* (100) cubic Laves phase GdRh2 surface, Gd termination above 2 Rh and, on the other side, 2 Rh termination above Gd: r²SCAN mean surface energy 1.98 J/m², mean tensile surface stress averaged over directions 2.1 N/m
* Ru-Al compound Ru2Al3 (I4/mmm, No. 139), neutral ruthenium monovacancy, under ruthenium-rich conditions: r²SCAN unrelaxed formation energy 2.82 eV, change of net moment 0.0 μB
* CuAuGa2O4 (copper gold gallium oxide) (P-6m2, No. 187), fluorine replacing oxygen, Wyckoff position 2h (1/3, 2/3, 0.32): r2SCAN with HSE06 band edges (remark: further charges may be stable) transition level below conduction band (+1/0) 0.05 eV
* Br3 C1 Li1 N2 Sr2 (Fd-3m, No. 227), sodium replacing strontium: r2SCAN with HSE06 band edges (remark: further charges may be stable) transition level above valence band (0/-1) 1.28 eV, transition level below conduction band (0/-1) 3.94 eV
* (100) C4H8CuN4O8 surface (C2/c, No. 15), H termination above CN, from the bulk band edges: r2SCAN+rVV10 electron affinity 4.26 eV
* Ba5P4 (Pnma), (100) surface, ending in 2 Ba over 2 Ba and P, from the bulk band edges: HSE ionization potential 2.31 eV
* In2Se5 (C2/m): r2SCAN+rVV10 exfoliation energy 18.4 meV/Å², exfoliation energy 80 meV/atom, exfoliation energy from a better stacking 18.8 meV/Å², layer ionisation energy 5.71 eV
* DyNiSb2 (dysprosium nickel antimonide) (P4/nmm, No. 129), (001) surface, half a plane of Sb termination above Dy: r²SCAN work function 4.69 eV
* 3C-SiC (F-43m), Sr on Si's site: HSE transition level above valence band (+2/+1) 0.47 eV, transition level below conduction band (+2/+1) 1.76 eV, transition level above valence band (+1/0) 1.00 eV, transition level below conduction band (+1/0) 1.23 eV, transition level above valence band (0/-1) 1.55 eV, transition level below conduction band (0/-1) 0.68 eV
* TiRuP (titanium ruthenium phosphide) (P-62m, No. 189), (0001) surface, Ti3P termination above Ru3P2: r²SCAN work function 4.09 eV
* Mo0.762W0.238S2 (P63/mmc, No. 194), randomly mixed alloy: r2SCAN+rVV10 mixing energy -1.1 meV/atom, interaction parameter -0.019 eV per shared site, density 5.54 g/cm³, volume above Vegard's law 0.0 %
* (100) spinel MgIn2O4 surface (Fd-3m, No. 227), half a plane of Mg termination above In2O4, from the bulk band edges: HSE ionization potential 7.00 eV
* (10-11) paraelectric hexagonal YMnO3 surface (P63/mmc, No. 194), half a plane of Y termination above 2 O: r2SCAN+U tensile surface stress averaged over directions -0.4 N/m
* Sc-Ir-Al compound Sc3Ir4Al (Pmmm, No. 47), (011) surface, ScIr termination above ScIr and IrAl: r²SCAN work function 3.49 eV
* TaW8Mo3 (C2/m), (20-1) surface, ending in half a plane of Ta over Mo: r²SCAN work function 3.87 eV
* Ba4ZrN4 (barium zirconium nitride) (P-1, No. 2), (-113) surface, N (out of Ba2ZrN2) termination above Ba (out of BaN), N (out of BaN), Ba2ZrN (out of Ba2ZrN2) and BaN, from the bulk band edges: r²SCAN ionization potential 2.36 eV
* B1 Cu1 Hg2 S4 (I-4, No. 82), sulfur antisite on the mercury site, growth environment most conducive to this defect, lattice site 2c (0, 0.5, 0.25): r2SCAN with HSE06 band edges (remark: further charges may be stable) formation energy with Fermi level in mid gap 1.44 eV
* Sr2MgWO6 (strontium magnesium tungsten oxide) (I4/m, No. 87), oxygen monovacancy, site multiplicity 8, Wyckoff letter h, frac. coords 0.22 0.29 0: r2SCAN with HSE06 band edges (remark: further charges may be stable) transition level above valence band (+2/+1) 3.46 eV, transition level below conduction band (+2/+1) 1.00 eV, transition level above valence band (+1/0) 3.93 eV, transition level below conduction band (+1/0) 0.53 eV
* Cu2 Ge1 Se3 (Cc, No. 9), selenium self-interstitial, defect formation energy minimized over growth conditions: r2SCAN with HSE06 band edges (remark: further charges may be stable) formation energy with Fermi level in mid gap 2.46 eV
* hexagonal MoP, single copper impurity atom: r²SCAN (remark: it replaces P) heat of solution at saturation 1.31 eV, change of volume 0.6 Å³ per solute atom
* RbTbSe2 (rubidium terbium selenide) (R-3m, No. 166), (10-11) surface, half a plane of Rb termination above Se, from the bulk band edges: r2SCAN+rVV10 (remark: 4f levels left out) electron affinity 2.23 eV
* sapphire (Al2O3), defect pair of zirconium replacing aluminum and nitrogen replacing oxygen: r²SCAN transition level above valence band (+2/+1) 0.11 eV, transition level above valence band (+1/0) 1.40 eV, transition level above valence band (0/-1) 6.21 eV, transition level above valence band (-1/-2) 7.30 eV
* Cu2 Ge1 S2 Se2 Zn1 (Pmn21, No. 31), hole self-trapping: r²SCAN (remark: no self-trapped carrier was found) trapping energy 0.00 eV
* Sc-Ni-Zn compound Sc3Ni2Zn3 (P-62m, No. 189), (11-20) surface, Zn termination above 2 Sc: r²SCAN work function 3.29 eV